Crystal	Space group	System	Method	Phonon-limited resistivity at 77 K from the Ziman formula (r2SCAN, including any spin-orbit correction) [uOhm cm]
Hf2TiN	Immm	-	the Boltzmann equation for a metal (r2SCAN, scaled by Ziman's formula, with PBEsol's spin-orbit correction)	4.11
Ti3Os2Zn	P4/mmm	-	the Boltzmann equation for a metal (r2SCAN, scaled by Ziman's formula, with PBEsol's spin-orbit correction)	1.91
Ti2Ta3Mo4	P-3m1	-	the Boltzmann equation for a metal (r2SCAN, scaled by Ziman's formula, with PBEsol's spin-orbit correction)	4.64
Pd2PtAg	R-3m	spin-orbit: if heavy	the Boltzmann equation for a metal (r2SCAN, scaled by Ziman's formula, with PBEsol's spin-orbit correction)	2.47